DFT results

When niobium disilicide in P3212, no. 153 is calculated with DFT (PBE), the N(E) within ~0.4 eV of EF is 0.320 states/eV per atom.
We ran optB88-vdW on neutral interstitial oxygen (O(i)) in MnP-type platinum silicide (supercell size: 32 atoms) and found that its N(E) within ~0.4 eV of EF is 0.214 states/eV per atom.
When gold-site silver (Ag(Au)) (site 1 of 3) in AuCuSn2 in R3, no. 146 (substituted fraction x = 1/6) is calculated with r2SCAN+rVV10, the N(E) within ~0.4 eV of EF is 0.319 states/eV per atom.
When monoclinic Nb6C5 is calculated with DFT (PBEsol), the N(E) within ~0.4 eV of EF is 0.342 states/eV per atom.
We ran DFT (PBEsol) on the (110) surface of ZrGeSi in F222 (8.9 Å film) and found that its N(E) within ~0.4 eV of EF is 0.580 states/eV per atom.
We ran revPBE on a neutral C vacancy in HfZrC2 in R-3m (28-atom cell) and found that its N(E) within ~0.4 eV of EF is 0.187 states/eV per atom.
We ran DFT (r2SCAN) on sulfur-site phosphorus (P(S)) in NbMoSSe3 in P3m1, no. 156 (substituted fraction x = 1/4) and found that its N(E) within ~0.4 eV of EF is 0.326 states/eV per atom.
When a neutral Pt vacancy in IrPt in R-3m (32-atom cell) is calculated with optB88-vdW, the N(E) within ~0.4 eV of EF is 1.292 states/eV per atom.
When a neutral silicon vacancy (V(Si)) (next to 4 Co and 6 Si) in PdCo3Si8 in Cmmm, no. 65 (supercell size: 24 atoms) is calculated with DFT (r2SCAN), the N(E) within ~0.4 eV of EF is 0.351 states/eV per atom.
We ran DFT (PBE) on LiFeP in P4/nmm, no. 129 and found that its N(E) within ~0.4 eV of EF is 0.500 states/eV per atom.
We ran MS2 on neutral vanadium on the molybdenum site (site 2 of 2) in WMo2VS8 in Pmm2, no. 25 (supercell size: 24 atoms) (remark: doubtful) and found that its N(E) within ~0.4 eV of EF is 0.345 states/eV per atom.
We ran revPBE on tin-site antimony (Sb(Sn)) (site 2 of 2) in AuCuSn8 in C222, no. 21 (Sb doping level: 4.17%) and found that its N(E) within ~0.4 eV of EF is 0.392 states/eV per atom.